calcium manganese oxide CaMn4O5 (I4/m)
functional: r2SCAN+U
E_form: -2.22 eV/atom

CsCu2Br3 (Cmcm)
functional: r2SCAN+rVV10
E_form: -0.93 eV/atom

Ag1 As2 Hg2 Se6 Tl1 (I-42m)
functional: r2SCAN+rVV10
E_form: -0.22 eV/atom

Ti2MoGeC (Cmcm)
functional: PBEsol
E_form: -0.69 eV/atom